First-principles data

compound & symmetry & method & result \\
\hline
K$_2$LaCl$_5$ & Pnma & r2SCAN+rVV10 and r2SCAN & Frohlich coupling strength for holes 8.91; averaged LO-phonon energy E$_{LO}$ 27 meV \\
tricalcium uranate & P2$_1$/c & r2SCAN & Frohlich coupling strength for holes 5.76; averaged LO-phonon energy E$_{LO}$ 51 meV \\
fergusonite YNbO4 & C2/c & r2SCAN & Frohlich coupling strength for holes 3.78; hole polaron binding energy 278 meV; polaron mass for holes 6.7 m_e; averaged LO-phonon energy E$_{LO}$ 70 meV \\
Cu$_3$TaTe$_2$Se$_2$ & Cmm2 & r2SCAN+rVV10 and r2SCAN & Frohlich coupling strength for holes 0.073; hole polaron binding energy 1.8 meV; polaron mass for holes 0.45 m_e; averaged LO-phonon energy E$_{LO}$ 25 meV \\
Cu2HfS3 & P21/m & r2SCAN & Frohlich coupling strength for holes 0.868; hole polaron binding energy 26 meV; polaron mass for holes 0.73 m_e; averaged LO-phonon energy E$_{LO}$ 30 meV \\
GaPSe$_2$S$_2$ & P222 & r2SCAN+rVV10 and r2SCAN & Frohlich coupling strength for holes 1.01; hole polaron binding energy 40 meV; polaron mass for holes 1.4 m_e; averaged LO-phonon energy E$_{LO}$ 39 meV \\
rutile titanium(IV) oxide & - & r2SCAN & Frohlich coupling strength for holes 2.56; hole polaron binding energy 246 meV; polaron mass for holes 3.7 m_e; averaged LO-phonon energy E$_{LO}$ 93 meV \\
Nb2Ir2InSb & I-42d & r2SCAN & Frohlich coupling strength for holes 0.220; hole polaron binding energy 6.4 meV; polaron mass for holes 0.37 m_e; averaged LO-phonon energy E$_{LO}$ 29 meV \\